Simulation summary

Calculations on Ba1 H1 Hg1 P1 in P4/nmm, No. 129 with HSE yield a calculated energy gap of 0.3 eV.

With HSE, we obtain for Ge1 Nb3 Si3 W1 in Pm, No. 6 (remark: doubtful: it includes the strain energy of another functional's geometry) a formation enthalpy of -0.3 eV per atom.